Simulation summary

Q: What does ωB97M-V//ωB97X-D3(BJ) give for gaseous Ru(CO)(PMe3) (name: carbonyl(trimethylphosphine)ruthenium) (remark: not checked against measurements; spin-contaminated)?
A: The first VDE of the corresponding monoanion is 0.73 eV.